Relaxed structures from a DFT study of the ligand transfer F* + AlCl(CH3)2 → Cl* + AlF(CH3)2, which hands Cl to a top Ga atom (originally bonded to 3 F and 2 O) on fluorinated β-Ga2O3(010), with 11.6 F per nm²

They can include metastable forms and reference structures, such as a clean host or a free molecule. Learned potentials proposed many of the starting structures, and made any amorphous part.

A slab (AlC2ClF32Ga48H6O56), relaxed in r2SCAN+rVV10 with the first 48 atoms held:
146
Lattice="11.595 0 0 -2.9132 11.8541 0 0 0 27.5" pbc="T T F"
F 0.421 1.846 6.002
F 6.207 1.847 6.006
F 2.45 10.017 6.001
F 8.243 10.016 6
F 1.438 5.93 6.186
F 7.235 5.929 6.186
F 4.337 5.929 6.371
F 10.134 5.93 6.371
Ga 0.072 5.023 7.224
Ga 5.868 5.022 7.224
Ga 2.802 6.839 7.224
Ga 8.6 6.838 7.224
F 1.545 0.019 7.572
F 7.342 0.02 7.572
Ga 1.18 1.976 7.566
Ga 6.975 1.976 7.567
O 1.456 3.825 7.609
F 4.438 3.794 7.647
O 7.253 3.825 7.608
F 10.237 3.793 7.646
O 1.418 8.035 7.608
O 7.216 8.034 7.609
F -1.565 8.067 7.646
F 4.232 8.066 7.645
Ga 1.692 9.885 7.566
Ga 7.489 9.884 7.566
F 1.327 11.842 7.574
F 7.126 11.844 7.573
O 0.003 5.939 8.832
O 2.871 5.923 8.832
O 5.801 5.938 8.832
O 8.669 5.922 8.832
O 2.711 2.022 8.922
O 8.508 2.022 8.923
Ga 2.882 4.02 8.894
Ga 8.68 4.019 8.893
Ga -0.009 7.841 8.893
Ga 5.79 7.84 8.894
O 0.161 9.838 8.921
O 5.959 9.839 8.92
Ga 4.268 1.071 9.055
Ga 10.066 1.071 9.054
O 0.104 1.823 9.086
O 5.9 1.823 9.087
O 2.77 10.037 9.085
O 8.567 10.038 9.085
Ga -1.396 10.79 9.053
Ga 4.402 10.79 9.053
Ga 5.764 4.842 10.317
Ga -0.037 4.853 10.328
Ga 2.903 7.022 10.305
Ga 8.709 7.005 10.327
O 4.159 3.963 10.378
O 9.953 3.97 10.379
O -1.283 7.886 10.378
O 4.512 7.895 10.363
O 7.333 3.839 10.475
O 1.538 3.853 10.469
O 1.334 8.017 10.467
O 7.133 8.012 10.464
O 4.257 0.064 10.586
O 10.062 0.062 10.586
Ga 7.14 1.844 10.57
Ga 1.34 1.863 10.558
Ga 1.533 10.007 10.561
Ga 7.328 10.008 10.56
O -1.397 11.806 10.584
O 4.407 11.785 10.61
O 2.816 5.991 11.839
Ga 2.982 4.081 11.892
Ga 8.779 4.067 11.899
O 0.071 5.874 11.869
O 5.855 5.865 11.861
O 8.605 5.983 11.866
Ga -0.115 7.791 11.905
Ga 5.695 7.782 11.859
O 2.785 2.097 11.983
O 8.584 2.076 11.997
O 0.074 9.783 11.972
O 5.878 9.777 11.999
Ga 4.353 1.084 12.128
Ga 10.159 1.083 12.127
O 5.978 1.928 12.095
O 0.163 1.975 12.074
O 2.699 9.908 12.076
O 8.499 9.896 12.073
Ga -1.494 10.783 12.125
Ga 4.303 10.789 12.187
Ga 2.801 7.031 13.342
O 4.448 7.754 13.338
O 4.209 4.128 13.39
O 10.018 4.135 13.381
Ga 5.856 4.842 13.386
Ga 0.053 4.891 13.418
Ga 8.648 6.985 13.408
O -1.324 7.731 13.393
O 1.606 3.927 13.546
O 7.407 3.901 13.531
O 7.077 7.929 13.494
O 1.246 7.96 13.5
Ga 1.408 9.958 13.55
O 1.436 0.02 13.611
O 4.289 0.002 13.611
Ga 1.432 1.92 13.551
Ga 7.233 1.873 13.598
Ga 7.222 9.951 13.555
O 7.201 11.848 13.615
O 4.345 11.816 13.733
F -0.118 2.147 14.805
O 2.857 2.117 14.83
F 5.67 2.17 14.78
F 2.801 5.957 14.826
Ga 5.585 7.881 14.784
F 2.956 9.711 14.755
F 8.754 9.728 14.788
O -0.024 9.763 14.831
O 8.668 2.115 14.851
Ga 3.114 3.965 14.9
Ga 8.933 3.957 14.888
F 8.531 5.903 14.884
F 0.098 5.956 14.92
F 5.877 5.964 14.878
O 5.832 9.693 14.89
Ga -0.256 7.916 14.954
Ga 4.219 0.915 15.224
Ga 10.054 0.913 15.222
Ga -1.415 10.951 15.217
Ga 4.404 10.879 15.387
H 1.826 7.627 16.031
F 11.582 0.004 16.078
F 5.635 0.065 16.095
F 2.814 0.013 16.266
F 8.764 0.013 16.275
F -1.345 7.801 16.328
F 4.686 7.601 16.396
F 9.671 4.107 16.465
Cl 3.823 4.176 16.913
H 1.225 9.058 16.937
C 1.748 8.103 17.016
F 4.13 10.028 17.075
Al 3.599 8.408 17.608
H 1.178 7.44 17.668
C 4.298 8.05 19.371
H 5.349 8.336 19.461
H 4.229 6.986 19.614
H 3.749 8.589 20.147

A slab (AlC2ClF32Ga48H6O56), relaxed in r2SCAN+rVV10 with the first 48 atoms held:
146
Lattice="11.595 0 0 -2.9132 11.8541 0 0 0 27.5" pbc="T T F"
F 0.421 1.846 6.002
F 6.207 1.847 6.006
F 2.45 10.017 6.001
F 8.243 10.016 6
F 1.438 5.93 6.186
F 7.235 5.929 6.186
F 4.337 5.929 6.371
F 10.134 5.93 6.371
Ga 0.072 5.023 7.224
Ga 5.868 5.022 7.224
Ga 2.802 6.839 7.224
Ga 8.6 6.838 7.224
F 1.545 0.019 7.572
F 7.342 0.02 7.572
Ga 1.18 1.976 7.566
Ga 6.975 1.976 7.567
O 1.456 3.825 7.609
F 4.438 3.794 7.647
O 7.253 3.825 7.608
F 10.237 3.793 7.646
O 1.418 8.035 7.608
O 7.216 8.034 7.609
F -1.565 8.067 7.646
F 4.232 8.066 7.645
Ga 1.692 9.885 7.566
Ga 7.489 9.884 7.566
F 1.327 11.842 7.574
F 7.126 11.844 7.573
O 0.003 5.939 8.832
O 2.871 5.923 8.832
O 5.801 5.938 8.832
O 8.669 5.922 8.832
O 2.711 2.022 8.922
O 8.508 2.022 8.923
Ga 2.882 4.02 8.894
Ga 8.68 4.019 8.893
Ga -0.009 7.841 8.893
Ga 5.79 7.84 8.894
O 0.161 9.838 8.921
O 5.959 9.839 8.92
Ga 4.268 1.071 9.055
Ga 10.066 1.071 9.054
O 0.104 1.823 9.086
O 5.9 1.823 9.087
O 2.77 10.037 9.085
O 8.567 10.038 9.085
Ga -1.396 10.79 9.053
Ga 4.402 10.79 9.053
Ga 5.763 4.836 10.311
Ga -0.041 4.854 10.328
Ga 2.902 7.026 10.303
Ga 8.713 7.007 10.326
O 4.156 3.96 10.373
O 9.953 3.966 10.377
O -1.281 7.893 10.379
O 4.512 7.898 10.366
O 7.332 3.834 10.473
O 1.534 3.853 10.466
O 1.338 8.029 10.471
O 7.133 8.009 10.462
O 4.254 0.072 10.596
O 10.063 0.055 10.582
Ga 7.142 1.837 10.569
Ga 1.34 1.862 10.558
Ga 1.536 10.017 10.568
Ga 7.327 10.003 10.556
O -1.398 11.808 10.581
O 4.412 11.778 10.613
O 2.814 5.998 11.837
Ga 2.971 4.084 11.88
Ga 8.777 4.058 11.898
O 0.069 5.887 11.86
O 5.856 5.858 11.855
O 8.615 5.977 11.86
Ga -0.11 7.805 11.908
Ga 5.697 7.773 11.86
O 2.779 2.094 11.994
O 8.585 2.066 11.996
O 0.076 9.796 11.982
O 5.878 9.77 12.003
Ga 10.157 1.074 12.123
O 5.984 1.908 12.089
O 0.156 1.974 12.067
O 2.69 9.94 12.1
O 8.504 9.89 12.066
Ga -1.496 10.791 12.121
Ga 4.351 1.084 12.151
Ga 4.309 10.794 12.199
Ga 2.804 7.031 13.345
O 4.202 4.13 13.361
O 10.021 4.131 13.377
Ga 5.861 4.81 13.365
Ga 0.044 4.909 13.41
Ga 8.664 6.971 13.405
O -1.312 7.73 13.4
O 4.452 7.753 13.35
O 1.596 3.946 13.515
O 7.422 3.892 13.514
O 7.088 7.907 13.478
O 1.26 7.977 13.504
Ga 7.231 9.937 13.541
O 1.422 0.023 13.609
Ga 1.412 1.931 13.55
Ga 7.225 1.861 13.605
Ga 1.402 9.987 13.573
O 7.194 11.837 13.609
O 4.272 0.037 13.669
O 4.358 11.801 13.763
F 5.642 2.197 14.701
F -0.129 2.155 14.794
F 2.794 5.962 14.84
Ga 5.617 7.833 14.78
F 8.751 9.7 14.784
O -0.02 9.771 14.85
F 2.954 9.783 14.8
O 8.66 2.106 14.862
O 2.789 2.168 14.869
Ga 8.941 3.947 14.886
Ga 3.103 4.003 14.863
F 5.901 5.921 14.857
F 8.546 5.894 14.886
F 0.107 5.96 14.919
O 5.875 9.648 14.894
Ga -0.239 7.921 14.963
Ga 10.054 0.912 15.214
Ga -1.452 10.934 15.208
Ga 4.12 0.976 15.275
Ga 4.493 10.831 15.406
H 1.879 7.973 15.889
F 8.61 11.844 16.064
F 2.638 0.044 16.28
F -1.327 7.802 16.338
F 5.889 11.838 16.292
F 4.741 7.491 16.39
F 9.697 4.098 16.454
F 3.811 4.192 16.453
Cl 5.6 0.272 16.745
C 1.805 7.994 16.981
F 4.26 9.873 17.075
H 1.395 7.046 17.336
H 1.142 8.807 17.284
Al 3.652 8.282 17.604
C 4.287 7.897 19.385
H 5.341 8.153 19.514
H 4.177 6.836 19.622
H 3.724 8.451 20.141

A slab (ClF31Ga48O56), relaxed in r2SCAN+rVV10 with the first 48 atoms held:
136
Lattice="11.595 0 0 -2.9132 11.8541 0 0 0 27.5" pbc="T T F"
F 0.421 1.846 6.002
F 6.207 1.847 6.006
F 2.45 10.017 6.001
F 8.243 10.016 6
F 1.438 5.93 6.186
F 7.235 5.929 6.186
F 4.337 5.929 6.371
F 10.134 5.93 6.371
Ga 0.072 5.023 7.224
Ga 5.868 5.022 7.224
Ga 2.802 6.839 7.224
Ga 8.6 6.838 7.224
F 1.545 0.019 7.572
F 7.342 0.02 7.572
Ga 1.18 1.976 7.566
Ga 6.975 1.976 7.567
O 1.456 3.825 7.609
F 4.438 3.794 7.647
O 7.253 3.825 7.608
F 10.237 3.793 7.646
O 1.418 8.035 7.608
O 7.216 8.034 7.609
F -1.565 8.067 7.646
F 4.232 8.066 7.645
Ga 1.692 9.885 7.566
Ga 7.489 9.884 7.566
F 1.327 11.842 7.574
F 7.126 11.844 7.573
O 0.003 5.939 8.832
O 2.871 5.923 8.832
O 5.801 5.938 8.832
O 8.669 5.922 8.832
O 2.711 2.022 8.922
O 8.508 2.022 8.923
Ga 2.882 4.02 8.894
Ga 8.68 4.019 8.893
Ga -0.009 7.841 8.893
Ga 5.79 7.84 8.894
O 0.161 9.838 8.921
O 5.959 9.839 8.92
Ga 4.268 1.071 9.055
Ga 10.066 1.071 9.054
O 0.104 1.823 9.086
O 5.9 1.823 9.087
O 2.77 10.037 9.085
O 8.567 10.038 9.085
Ga -1.396 10.79 9.053
Ga 4.402 10.79 9.053
Ga -0.033 4.852 10.324
Ga 5.764 4.85 10.324
Ga 2.907 7.01 10.322
Ga 8.705 7.009 10.323
O 4.157 3.973 10.379
O 9.957 3.972 10.374
O -1.285 7.889 10.373
O 4.513 7.889 10.373
O 7.337 3.849 10.471
O 1.539 3.851 10.472
O 1.335 8.012 10.469
O 7.132 8.011 10.47
O 4.265 0.061 10.59
O 10.062 0.061 10.588
Ga 1.344 1.86 10.559
Ga 7.139 1.858 10.562
Ga 1.532 10.003 10.561
Ga 7.329 10.003 10.561
O -1.392 11.8 10.587
O 4.406 11.799 10.588
Ga 2.989 4.078 11.903
Ga 8.787 4.077 11.892
O 0.066 5.873 11.867
O 5.86 5.869 11.868
O 2.809 5.99 11.864
O 8.604 5.989 11.866
Ga -0.115 7.785 11.891
Ga 5.684 7.783 11.891
O 2.792 2.088 11.978
O 8.589 2.085 11.983
O 0.082 9.776 11.981
O 5.881 9.775 11.982
Ga 4.362 1.083 12.133
Ga 10.161 1.082 12.13
O 0.171 1.964 12.077
O 5.967 1.965 12.08
O 2.704 9.895 12.079
O 8.5 9.896 12.078
Ga -1.49 10.776 12.128
Ga 4.308 10.776 12.129
O 4.216 4.123 13.395
O 10.025 4.114 13.368
Ga 0.063 4.865 13.404
Ga 5.856 4.859 13.403
Ga 2.813 7.006 13.393
Ga 8.611 6.997 13.401
O -1.354 7.751 13.367
O 4.448 7.751 13.366
O 1.617 3.911 13.543
O 7.415 3.91 13.533
O 1.254 7.954 13.53
O 7.056 7.952 13.533
O 1.458 0.009 13.619
O 7.26 0.01 13.62
Ga 1.446 1.912 13.553
Ga 7.249 1.912 13.558
Ga 1.425 9.947 13.559
Ga 7.224 9.947 13.559
O 1.419 11.846 13.623
O 7.212 11.849 13.621
F -0.108 2.138 14.806
O 2.884 2.097 14.812
F 5.697 2.133 14.805
O 8.675 2.107 14.842
F 2.986 9.72 14.808
F 8.781 9.722 14.808
O 0 9.755 14.846
O 5.798 9.753 14.846
Ga 3.137 3.951 14.918
Ga 8.947 3.955 14.884
F 2.774 5.932 14.872
F 5.898 5.949 14.879
F 8.585 5.914 14.881
F 0.085 5.95 14.882
Ga -0.277 7.907 14.885
Ga 5.525 7.906 14.883
Ga 4.262 0.909 15.232
Ga 10.058 0.91 15.229
Ga 4.413 10.95 15.229
Ga -1.385 10.951 15.228
F 5.793 0.002 16.085
F 11.587 0.004 16.082
F 2.89 0.008 16.267
F 8.688 0.005 16.267
F -1.039 7.778 16.449
F 4.77 7.761 16.45
F 9.695 4.088 16.454
Cl 3.905 4.077 16.905
